Simulation summary

Within optB86b-vdW, a bilayer of WSSe (Se-W-S from the bottom) on WSSe (S-W-Se from the bottom) in AbA AbA stacking (under +2% biaxial strain, stacking listed bottom to top, anions in uppercase) (remark: not checked against measurements; sensitive to the choice of valence shells) is found to have an energy relative to AbA BcB stacking of 69.06 meV per unit cell and an interlayer spacing between the facing atomic planes of 3.814 Å. a bilayer of H-MoSeTe (Se-Mo-Te from the bottom) on H-MoSeTe (Te-Mo-Se from the bottom) midway between AbA BcB and AbA CaC stacking (sites lettered from the bottom, anions in capitals) was studied in HSE06-D3(BJ) on r2SCAN+rVV10 geometries (remark: not checked against measurements; sensitive to the layer spacing, which this method didn't relax), where its energy relative to AbA BcB stacking equals 33.90 meV per unit cell. a bilayer of MoSSe (S-Mo-Se from the bottom) on MoSSe (Se-Mo-S from the bottom) in AbA AbA stacking (at +4% biaxial strain, sites lettered from the bottom, anions in capitals) was studied in r2SCAN+rVV10 (remark: not checked against measurements), where its energy relative to AbA BcB stacking equals 85.15 meV per unit cell and its interlayer spacing between the facing atomic planes equals 3.695 Å.